DFT results

When BiAl3Te6 (P-31m) is calculated with r2SCAN+rVV10, the formation energy from the elements is -0.41 eV/atom.
When Zn3TeS2 (Cc) is calculated with r2SCAN meta-GGA, the formation energy from the elements is -0.80 eV/atom.
We ran r2SCAN meta-GGA on AcIrP (P213) and found that its formation energy from the elements is -1.26 eV/atom.
When CaFeRuO4 (Pnma) is calculated with r2SCAN+U, the formation energy from the elements is -1.92 eV/atom.
When LaMg2GaO5 (P-1) is calculated with r2SCAN meta-GGA, the formation energy from the elements is -2.91 eV/atom.
When KCr3O8 (C2/m) is calculated with r2SCAN+U, the formation energy from the elements is -1.95 eV/atom.
We ran DFT (PBEsol) on niobium(III) oxide (Nb2O3) (R-3c) and found that its formation energy from the elements is -2.26 eV/atom.
We ran r2SCAN meta-GGA on ZrAuTl (F-43m) and found that its formation energy from the elements is -0.36 eV/atom.
When SrAu5Al2As (R3m) is calculated with r2SCAN meta-GGA, the formation energy from the elements is -0.53 eV/atom.
When Mo3Fe10Al20Si6 (I4/mmm) is calculated with r2SCAN meta-GGA, the formation energy from the elements is -0.28 eV/atom.
When AcMn2P2 (I4/mmm) is calculated with r2SCAN meta-GGA, the formation energy from the elements is -1.03 eV/atom.
When Sr5GeP2 (Pna21) is calculated with r2SCAN meta-GGA, the formation energy from the elements is -1.00 eV/atom.
When Ti2AuZnSb3 (P4/mbm) is calculated with r2SCAN+rVV10, the formation energy from the elements is -0.29 eV/atom.
We ran r2SCAN meta-GGA on As2O3F4 (C2/c) and found that its formation energy from the elements is -1.68 eV/atom.
When Nd2EuVSe6 (Pnn2) is calculated with r2SCAN meta-GGA, the formation energy from the elements is -1.82 eV/atom.
We ran r2SCAN meta-GGA on terbium trihydride (TbH3) (Fm-3m) and found that its formation energy from the elements is -0.65 eV/atom.
When PbSc2Se4 (Pnma) is calculated with r2SCAN+rVV10, the formation energy from the elements is -1.60 eV/atom.
When NbCo (R-3m) is calculated with r2SCAN meta-GGA, the formation energy from the elements is -0.07 eV/atom.
We ran r2SCAN+rVV10 on Ti2CN4 (P1) and found that its formation energy from the elements is -1.11 eV/atom.
When CuZnAlSe3 (C2221) is calculated with r2SCAN meta-GGA, the formation energy from the elements is -0.78 eV/atom.
We ran r2SCAN meta-GGA on SrCaAlAsO6 (Cm) and found that its formation energy from the elements is -2.69 eV/atom.
When CsAg3F9 (P6/mmm) is calculated with r2SCAN meta-GGA, the formation energy from the elements is -1.55 eV/atom.
When Si2BAs (I-42d) is calculated with r2SCAN meta-GGA, the formation energy from the elements is -0.10 eV/atom.
When CoRu2 (P-3m1) is calculated with r2SCAN meta-GGA, the formation energy from the elements is 0.08 eV/atom.
When Al2SiO5 (Cmc21) is calculated with r2SCAN meta-GGA, the formation energy from the elements is -3.14 eV/atom. When Al2SiO5 (sillimanite, Pnma) is measured, the formation enthalpy is -2587.8 kJ/mol (298 K).
We ran DFT (PBEsol) on LuSc3C3 (R3c) and found that its formation energy from the elements is -0.50 eV/atom.
When TiTaO3 (P1) is calculated with r2SCAN+U, the formation energy from the elements is -2.89 eV/atom.
When Al2RuVO6 (P1) is calculated with r2SCAN+U, the formation energy from the elements is -2.59 eV/atom.
When TiRuO4 (P4/mmm) is calculated with r2SCAN meta-GGA, the formation energy from the elements is -2.01 eV/atom.
We ran r2SCAN+U+rVV10 on Fe(OH)Br (C2/m) and found that its formation energy from the elements is -1.14 eV/atom.
When CaNdNi6 (P4/mmm) is calculated with r2SCAN meta-GGA, the formation energy from the elements is 0.10 eV/atom.
We ran r2SCAN meta-GGA on Ba2MgMoO6 (Fm-3m) and found that its formation energy from the elements is -2.90 eV/atom.